DFT results

amorphous In-Ga oxide (In:Ga = 1:1), O atom (bonded to 1 In and 2 Ga; 3.20 Å from the defect) at an O vacancy (charge +2; the missing O was bonded to 2 In and 1 Ga; nearest metals In at 2.1 Å, In at 2.7 Å, Ga at 3.0 Å, Ga at 3.0 Å and Ga at 3.2 Å)
functional: r2SCAN
remark: such values missed their lab check; a learned potential made the glass; includes a lasting rearrangement of the glass; the sign means little, as η is near 1
C_Q (e²qQ/h) of ¹⁷O: 4.81 MHz
asymmetry parameter of the nuclear quadrupole interaction: 0.92

amorphous In-Zn oxide (In:Zn = 1:1), O atom (neighbours Zn at 1.92 Å (which has 4 O), Zn at 2.07 Å (4 O), In at 2.11 Å (5 O), In at 2.43 Å (5 O); 2.37 Å from the defect) at interstitial H (charge -1; as H on metal; nearest metals In at 1.8 Å, In at 1.9 Å, Zn at 2.9 Å, Zn at 3.0 Å and Zn at 3.2 Å)
functional: r2SCAN
remark: such values missed their lab check; a learned potential made the glass; usually not the lowest form at this charge
C_Q (e²qQ/h) of ¹⁷O: 5.02 MHz
asymmetry parameter of the nuclear quadrupole interaction: 0.70

a-In–Ga–Zn–O with cation ratio In:Ga:Zn = 4:2:3, O atom (bonded to 2 In and 1 Zn; 3.43 Å from the defect) at an O vacancy holding two H (charge 0; as two H on metals; the missing O was bonded to 1 In, 1 Ga and 2 Zn; nearest metals Ga at 1.6 Å, Zn at 1.9 Å, In at 2.5 Å, Zn at 2.7 Å and Zn at 3.4 Å)
functional: LAK on r2SCAN geometries
remark: such values missed their lab check; a learned potential made the glass
C_Q (e²qQ/h) of ¹⁷O: 4.90 MHz

amorphous oxide of In and Ga in the atomic ratio 2:1, O atom (bonded to 4 In at 2.10 to 2.48 Å), non-defective cell, melt-quench realization 5
functional: HSE06 on r2SCAN geometries
remark: such values missed their lab check; a learned potential made the glass
C_Q (e²qQ/h) of ¹⁷O: 2.71 MHz

amorphous oxide of In and Zn in the atomic ratio 5:1, O atom (bonded to 3 In; to 4 In without the defect; 3.02 Å from the defect) at an O vacancy (charge 0; the missing O was bonded to 3 In; nearest metals In at 1.5 Å, In at 1.9 Å, In at 2.7 Å, In at 2.8 Å and Zn at 2.9 Å)
functional: HSE06 on r2SCAN geometries
remark: such values missed their lab check; a learned potential made the glass
C_Q (e²qQ/h) of ¹⁷O: 2.01 MHz

amorphous oxide of In and Zn in the atomic ratio 1:2, O atom (bonded to 2 In and 2 Zn; 3.82 Å from the defect) at an O vacancy (charge 0; the missing O was bonded to 1 In and 2 Zn; nearest metals Zn at 1.6 Å, Zn at 1.6 Å, In at 1.9 Å, Zn at 3.3 Å and Zn at 3.4 Å)
functional: HSE06 on r2SCAN geometries
remark: such values missed their lab check; a learned potential made the glass
C_Q (e²qQ/h) of ¹⁷O: 1.59 MHz

amorphous oxide of Ga and Zn in the atomic ratio 5:1, O atom (bonded to 2 Ga and 1 Zn; 3.93 Å from the defect) at interstitial H (charge +1; as a hydroxyl; nearest metals Ga at 2.5 Å, Ga at 2.6 Å, Ga at 2.6 Å, Ga at 2.7 Å and Ga at 3.3 Å)
functional: LAK on r2SCAN geometries
remark: such values missed their lab check; a learned potential made the glass; includes a lasting rearrangement of the glass
C_Q (e²qQ/h) of ¹⁷O: 5.68 MHz

amorphous form of InGaZnO₄, O atom (bonded to 3 In and 1 Zn; 4.00 Å from the defect) at an O vacancy with one H 4.0 Å away (charge -1; as H on metal; the missing O was bonded to 1 In, 1 Ga and 1 Zn; the metals nearest to the vacant site are Ga at 1.4 Å, In at 1.7 Å, Zn at 2.2 Å, Zn at 3.3 Å and In at 3.5 Å)
functional: r2SCAN
remark: such values missed their lab check; a learned potential made the glass; metals trap two of the electrons, and in HSE06 such forms are almost never as stable as charge +1
C_Q (e²qQ/h) of ¹⁷O: 2.31 MHz
asymmetry parameter of the nuclear quadrupole interaction: 0.29

amorphous Ga-Zn oxide (Ga:Zn = 1:1), O atom (neighbours Ga at 1.81 Å (which has 4 O), Zn at 1.89 Å (4 O), Zn at 1.95 Å (4 O); 2.65 Å from the defect) at interstitial H (charge -1; as H on metal; nearest metals Zn at 1.6 Å, Zn at 1.7 Å, Ga at 2.8 Å, Ga at 3.3 Å and Zn at 3.4 Å)
functional: HSE06 on r2SCAN geometries
remark: such values missed their lab check; a learned potential made the glass; usually not the lowest form at this charge; includes a lasting rearrangement of the glass
C_Q (e²qQ/h) of ¹⁷O: 4.94 MHz
asymmetry parameter of the nuclear quadrupole interaction: 0.39

a-In–Ga–Zn–O with cation ratio In:Ga:Zn = 1:2:1, O atom (bonded to 1 In, 1 Ga and 1 Zn; 3.73 Å from the defect) at interstitial H (charge +1; as a hydroxyl; nearest metals Ga at 2.3 Å, In at 2.6 Å, Ga at 2.8 Å, Ga at 2.8 Å and Ga at 2.9 Å)
functional: HSE06 on r2SCAN geometries
remark: such values missed their lab check; a learned potential made the glass
C_Q (e²qQ/h) of ¹⁷O: 5.69 MHz

amorphous form of In₂O₃, O atom (bonded to 4 In; 3.77 Å from the defect) at an O vacancy (charge +2; the missing O was bonded to 3 In; nearest metals In at 2.1 Å, In at 2.2 Å, In at 2.4 Å, In at 2.8 Å and In at 3.3 Å)
functional: HSE06 on r2SCAN geometries
remark: such values missed their lab check; a learned potential made the glass
C_Q (e²qQ/h) of ¹⁷O: -1.42 MHz

amorphous In-Ga oxide (In:Ga = 1:5), O atom (bonded to 1 In and 2 Ga at 1.86 to 2.11 Å), defect-free, quenched sample 6
functional: HSE06 on r2SCAN geometries
remark: such values missed their lab check; a learned potential made the glass
C_Q (e²qQ/h) of ¹⁷O: 5.94 MHz

amorphous Ga-Zn oxide (Ga:Zn = 1:2), O atom (bonded to 2 Ga and 2 Zn; to 1 Ga and 2 Zn without the defect; 2.50 Å from the defect) at an O vacancy (charge 0; the missing O was bonded to 2 Ga and 1 Zn; nearest metals Zn at 1.5 Å, Ga at 1.9 Å, Ga at 2.4 Å, Zn at 3.2 Å and Zn at 3.4 Å)
functional: HSE06 on r2SCAN geometries
remark: such values missed their lab check; a learned potential made the glass
C_Q (e²qQ/h) of ¹⁷O: -4.04 MHz

amorphous oxide of In and Ga in the atomic ratio 1:2, O atom (bonded to 1 In and 3 Ga; 2.41 Å from the defect) at interstitial H (charge +1; as a hydroxyl; nearest metals Ga at 2.4 Å, Ga at 2.5 Å, In at 2.5 Å, Ga at 2.6 Å and In at 2.8 Å)
functional: HSE06 on r2SCAN geometries
remark: such values missed their lab check; a learned potential made the glass
C_Q (e²qQ/h) of ¹⁷O: 2.71 MHz

amorphous In-Ga-Zn oxide (In:Ga:Zn = 3:2:1), O atom (bonded to 1 In and 2 Ga at 1.79 to 2.12 Å) (the higher in coupling of 2 such), defect-free, quenched sample 4
functional: HSE06 on r2SCAN geometries
remark: such values missed their lab check; a learned potential made the glass
C_Q (e²qQ/h) of ¹⁷O: 6.65 MHz

amorphous oxide of In and Ga in the atomic ratio 3:1, O atom (bonded to 3 In and 1 Ga; 2.69 Å from the defect) at an O vacancy (charge 0; the missing O was bonded to 3 In and 1 Ga; nearest metals In at 1.7 Å, In at 2.0 Å, Ga at 2.4 Å, In at 2.7 Å and In at 3.6 Å)
functional: r2SCAN
remark: such values missed their lab check; a learned potential made the glass
C_Q (e²qQ/h) of ¹⁷O: 4.40 MHz
asymmetry parameter of the nuclear quadrupole interaction: 0.39

amorphous oxide of In and Zn in the atomic ratio 2:1, O atom (bonded to 3 In and 1 Zn; 3.17 Å from the defect) at interstitial H (charge -1; as H on metal; nearest metals In at 1.9 Å, In at 1.9 Å, In at 2.5 Å, In at 3.1 Å and In at 3.4 Å)
functional: r2SCAN
remark: such values missed their lab check; a learned potential made the glass; the structure isn't a minimum in HSE06; usually not the lowest form at this charge; includes a lasting rearrangement of the glass; the sign means little, as η is near 1
C_Q (e²qQ/h) of ¹⁷O: 3.19 MHz
asymmetry parameter of the nuclear quadrupole interaction: 0.94

a-In–Ga–Zn–O with cation ratio In:Ga:Zn = 1:4:1, O atom (bonded to 3 Ga and 1 Zn; 3.49 Å from the defect) at an O vacancy holding two H (charge +2; as one H on metal and a hydroxyl; the missing O was bonded to 3 Ga and 1 Zn; nearest metals Ga at 1.8 Å, Ga at 2.0 Å, Ga at 2.4 Å, Zn at 2.7 Å and Ga at 3.5 Å)
functional: r2SCAN
remark: such values missed their lab check; a learned potential made the glass
C_Q (e²qQ/h) of ¹⁷O: -3.34 MHz
asymmetry parameter of the nuclear quadrupole interaction: 0.14

a-In–Ga–Zn–O with cation ratio In:Ga:Zn = 2:1:2, O atom (bonded to 1 In and 3 Zn; 2.88 Å from the defect) at interstitial H (charge +1; as a hydroxyl; nearest metals Zn at 2.5 Å, Ga at 2.5 Å, Zn at 2.5 Å, In at 2.7 Å and In at 2.7 Å)
functional: HSE06 on r2SCAN geometries
remark: such values missed their lab check; a learned potential made the glass; includes a lasting rearrangement of the glass
C_Q (e²qQ/h) of ¹⁷O: -2.39 MHz

a-In–Ga–Zn–O with cation ratio In:Ga:Zn = 3:1:1, O atom (bonded to 3 In; 3.05 Å from the defect) at an O vacancy holding one H (charge +1; as H on metal; the missing O was bonded to 4 In; nearest metals In at 2.1 Å, In at 2.3 Å, In at 2.3 Å, In at 2.5 Å and In at 3.1 Å)
functional: HSE06 on r2SCAN geometries
remark: such values missed their lab check; a learned potential made the glass
C_Q (e²qQ/h) of ¹⁷O: 4.54 MHz

amorphous oxide of Ga and Zn in the atomic ratio 2:1, O atom (bonded to 3 Ga at 1.91 to 1.93 Å), non-defective cell, melt-quench realization 8
functional: HSE06 on r2SCAN geometries
remark: such values missed their lab check; a learned potential made the glass
C_Q (e²qQ/h) of ¹⁷O: 6.41 MHz

amorphous oxide of Ga and Zn in the atomic ratio 1:5, O atom (bonded to 4 Zn; 2.83 Å from the defect) at an O vacancy (charge +2; the missing O was bonded to 4 Zn; nearest metals Zn at 2.3 Å, Zn at 2.4 Å, Zn at 2.6 Å, Zn at 3.3 Å and Zn at 3.4 Å)
functional: HSE06 on r2SCAN geometries
remark: such values missed their lab check; a learned potential made the glass; the sign means little, as η is near 1
C_Q (e²qQ/h) of ¹⁷O: 2.33 MHz

a-In–Ga–Zn–O with cation ratio In:Ga:Zn = 5:1:3, O atom (bonded to 4 In; 3.86 Å from the defect) at interstitial H (charge +1; as a hydroxyl; nearest metals In at 2.5 Å, Ga at 2.5 Å, Zn at 2.9 Å, In at 2.9 Å and In at 3.1 Å)
functional: r2SCAN
remark: such values missed their lab check; a learned potential made the glass; includes a lasting rearrangement of the glass
C_Q (e²qQ/h) of ¹⁷O: 1.13 MHz
asymmetry parameter of the nuclear quadrupole interaction: 0.48

a-In–Ga–Zn–O with cation ratio In:Ga:Zn = 2:3:1, O atom (bonded to 1 In, 1 Ga and 1 Zn; 3.14 Å from the defect) at interstitial H (charge -1; as H on metal; nearest metals Ga at 1.5 Å, Ga at 2.4 Å, Ga at 2.8 Å, Ga at 3.1 Å and Ga at 3.3 Å)
functional: r2SCAN
remark: such values missed their lab check; a learned potential made the glass; usually not the lowest form at this charge; includes a lasting rearrangement of the glass; the sign means little, as η is near 1
C_Q (e²qQ/h) of ¹⁷O: 3.34 MHz
asymmetry parameter of the nuclear quadrupole interaction: 0.97

a-In–Ga–Zn–O with cation ratio In:Ga:Zn = 3:1:2, O atom (bonded to 2 In and 2 Zn; 3.64 Å from the defect) at an O vacancy holding two H (charge 0; as two H on metals; the missing O was bonded to 2 In, 1 Ga and 1 Zn; nearest metals In at 2.0 Å, In at 2.2 Å, Ga at 2.3 Å, Zn at 2.8 Å and Ga at 3.3 Å)
functional: r2SCAN
remark: such values missed their lab check; a learned potential made the glass; includes a lasting rearrangement of the glass
C_Q (e²qQ/h) of ¹⁷O: 1.54 MHz
asymmetry parameter of the nuclear quadrupole interaction: 0.77

a-In–Ga–Zn–O with cation ratio In:Ga:Zn = 5:1:6, O atom (neighbours In at 2.06 Å (which has 6 O), In at 2.08 Å (5 O), In at 2.14 Å (6 O); 3.62 Å from the defect) at an O vacancy (charge 0; the missing O was bonded to 4 Zn; nearest metals Zn at 1.5 Å, Zn at 1.6 Å, Zn at 1.7 Å, Zn at 2.9 Å and Zn at 3.2 Å)
functional: HSE06 on r2SCAN geometries
remark: such values missed their lab check; a learned potential made the glass
C_Q (e²qQ/h) of ¹⁷O: 4.45 MHz
asymmetry parameter of the nuclear quadrupole interaction: 0.45

a-In–Ga–Zn–O with cation ratio In:Ga:Zn = 2:1:3, O atom (bonded to 2 In and 1 Zn; to 3 In and 1 Zn without the defect; 3.31 Å from the defect) at an O vacancy holding one H (charge -1; as H on metal; the missing O was bonded to 2 In and 2 Zn; nearest metals Zn at 1.7 Å, In at 1.8 Å, Zn at 2.0 Å, In at 2.4 Å and In at 3.5 Å)
functional: HSE06 on r2SCAN geometries
remark: such values missed their lab check; a learned potential made the glass; it may ionize in a larger cell; metals trap two of the electrons, and in HSE06 such forms are almost never as stable as charge +1
C_Q (e²qQ/h) of ¹⁷O: 5.82 MHz

amorphous oxide of In and Zn in the atomic ratio 1:3, O atom (bonded to 1 In and 3 Zn; 2.91 Å from the defect) at an O vacancy with one H 2.5 Å away (charge -1; as H on metal; the missing O was bonded to 1 In and 3 Zn; the metals nearest to the vacant site are Zn at 1.5 Å, Zn at 1.7 Å, In at 2.1 Å, Zn at 2.1 Å and Zn at 3.1 Å)
functional: LAK on r2SCAN geometries
remark: such values missed their lab check; a learned potential made the glass; it may ionize in a larger cell; metals trap two of the electrons, and in HSE06 such forms are almost never as stable as charge +1
C_Q (e²qQ/h) of ¹⁷O: 3.64 MHz

amorphous form of Ga₂O₃, O atom (bonded to 3 Ga; 2.74 Å from the defect) (the higher in coupling of 2 such) at interstitial H (charge -1; as H on metal; nearest metals Ga at 1.6 Å, Ga at 1.8 Å, Ga at 2.8 Å, Ga at 2.8 Å and Ga at 3.0 Å)
functional: r2SCAN
remark: such values missed their lab check; a learned potential made the glass; usually not the lowest form at this charge; includes a lasting rearrangement of the glass
C_Q (e²qQ/h) of ¹⁷O: 6.14 MHz
asymmetry parameter of the nuclear quadrupole interaction: 0.61